compound, space group, case, functional, remark, result
HfSiO4, I41/amd, "vacancy of Si, net spin 1 μB at charge -1 and 2 μB at charge -2, in a metastable form at charge -2", r²SCAN, one charge is never the lowest (negative U); a lower electronic state was found; such energies were too low in their lab check, "vertical absorption energy for exciting an electron from the defect at charge -2 to the conduction band 1.90 eV; vertical optical emission energy, defect to valence band, charge -2 before capture 4.10 eV"
monoclinic (P21/c) Hf0.5Zr0.5O2 with N on 6.25% of the anion sites and compensating vacancies on 3.12% of the O sites, -, "stress-free, one quasi-random Hf16Zr16O58N4 cell", HSE06 on r2SCAN+rVV10 geometries, not checked against measurements, computed energy gap (counting any defect levels) 4.45 eV